When the gas-phase reaction MoCp(allyl)(CO)2 + H2 → MoCpH(CO)2 + propene is calculated with transition-state theory on ωB97M(2)//PBE0-D3(BJ) (remark: not checked against measurements; oxidative addition wasn't searched), the log10 of the rate per molecule in s⁻¹ under 100 Pa of the co-reactant (200 °C) is -20.3, the log10 of the rate per molecule in s⁻¹ under 100 Pa of the co-reactant (300 °C) is -16.0 and the log10 of the rate per molecule in s⁻¹ under 100 Pa of the co-reactant (400 °C) is -13.0. When the gas-phase reaction As(OEt)3 + NH3 → As(NH2)(OEt)2 + EtOH is calculated with transition-state theory on CCSD(T)//PBE0-D3(BJ) (remark: not checked against measurements; the barrier from the reactants' complex may be much higher), the log10 of the rate per molecule in s⁻¹ under 100 Pa of the co-reactant (200 °C) is -9.1, the log10 of the rate per molecule in s⁻¹ under 100 Pa of the co-reactant (300 °C) is -7.2 and the log10 of the rate per molecule in s⁻¹ under 100 Pa of the co-reactant (400 °C) is -5.8. When the gas-phase reaction GaI3 + H2O → GaI2(OH) + HI is calculated with transition-state theory on ωB97M(2)//PBE0-D3(BJ) (remark: not checked against measurements; the saddle lies below the separated products; the barrier from the reactants' complex may be much higher), the log10 of the rate per molecule in s⁻¹ under 100 Pa of the co-reactant (200 °C) is -3.2, the log10 of the rate per molecule in s⁻¹ under 100 Pa of the co-reactant (300 °C) is -2.1 and the log10 of the rate per molecule in s⁻¹ under 100 Pa of the co-reactant (400 °C) is -1.2. When the gas-phase reaction TaH5 + HF → TaH4F + H2 is calculated with transition-state theory on PBE0-D3(BJ) (remark: not checked against measurements; the reactants first form a complex; the barrier from the reactants' complex may be much higher), the log10 of the rate per molecule in s⁻¹ under 100 Pa of the co-reactant (400 °C) is 6.4.